First-principles data

- HfGeSi₂O₈ (No. 47), at 20 GPa: DFT-r2SCAN hole mass (harmonic mean over directions) 1.572 m_e
- AlGa₃TlSb₅ (No. 160): DFT-r2SCAN formation energy -0.1 eV per atom
- NiPt₂Fe (No. 123): DFT-PBEsol resistivity times mean free path, ρλ (mean over directions) 7.988 10⁻¹⁶ Ω m², resistivity times mean free path, ρλ (in the basal plane) 7.691 10⁻¹⁶ Ω m², resistivity times mean free path, ρλ (along c) 8.655 10⁻¹⁶ Ω m²
- MnMo₆Se₈ (No. 148): optB88-vdW (remark: doubtful: it includes the strain energy of another functional's geometry) formation energy -0.4 eV per atom
- GeSc2TiO6 (R3): DFT-r2SCAN (remark: doubtful) hole mass (harmonic mean over directions) 5.046 m_e
- In₂SeS, two-dimensional (2D) nanosheet, -1.5% biaxial strain in its plane: HSE06@PBE (remark: doubtful) electron affinity 3.9 eV
- GeBiSbTe4, sheet, +4% uniaxial strain in its plane, at right angles to a shortest lattice vector: DFT (LDA) ionization energy 5.3 eV
- wurtzite ZnO (P63mc): PBE+D3(BJ) computed band gap 0.8 eV; vs experiment: band gap = 3.2 eV (bulk)